Within transition-state theory on r2SCAN+rVV10, the reaction O-[C3H9Si]* + MoCl5 → O-MoCl4* + [C3H9Si]Cl at a full inhibitor layer of (dimethylamino)trimethylsilane (bound by SiMe3(NMe2) + H* → SiC3H9* + C2H7N; 2.8 per nm²) on amorphous SiO2 with 4.1×10¹⁴ OH/cm² (at a gas pressure of 10 Pa, in a 1.45 nm² simulation cell) (remark: not checked against measurements; one patch of a glass that a learned potential made; the slab has a lower form; with estimated vibrations) is found to have a log10 of the net rate per site in s⁻¹, ignoring competing reactions (250 °C) of -12.0, a log10 of the net rate per site in s⁻¹, ignoring competing reactions (400 °C) of -9.5 and a log10 of the net rate per site in s⁻¹, ignoring competing reactions (550 °C) of -7.8.

Within transition-state theory on HSE06-D3(BJ)//r2SCAN+rVV10, the reaction [C4H10N]H* + Hf(NMe2)4 → [C4H10N]Hf(NMe2)3* + HNMe2 (Hf(NMe2)4 = tetrakis(dimethylamido)hafnium) at a full inhibitor layer of butylamine (bound by BuNH2 → C4H11N*; 1.7 per nm²) on amorphous Si3N4 surface with 4.3 NH2 nm⁻² and 4.3 NH nm⁻² (at a gas pressure of 10 Pa, in a 1.16 nm² simulation cell) (remark: not checked against measurements; an unconfirmed saddle; its edge-sharing tetrahedra may be unusually reactive; one patch of a glass that a learned potential made; other bonds change too; the slab has a lower form; with estimated vibrations) is found to have a log10 of the net rate per site in s⁻¹, ignoring competing reactions (150 °C) of -3.0, a log10 of the net rate per site in s⁻¹, ignoring competing reactions (250 °C) of -3.8 and a log10 of the net rate per site in s⁻¹, ignoring competing reactions (350 °C) of -4.3.

The reaction Ru(tmm)(CO)3 → C7H5O3Ru* + H* (by C-H scission; Ru(tmm)(CO)3 = tricarbonyl(trimethylenemethane)ruthenium) at a full inhibitor layer of 3-hexyne (bound by hexyne → C6H9* + ½ H2; 3.2 per nm²) on bare Ru(0001) (1.57 nm² cell, gas at 10 Pa) was studied in transition-state theory on r2SCAN+rVV10 (remark: not checked against measurements; assumes that the H is carried off; the inhibitors move aside, over an unknown barrier; with estimated vibrations), where its log10 of the net rate per site in s⁻¹, ignoring competing reactions (150 °C) equals -17.8, its log10 of the net rate per site in s⁻¹, ignoring competing reactions (250 °C) equals -14.6 and its log10 of the net rate per site in s⁻¹, ignoring competing reactions (350 °C) equals -12.4.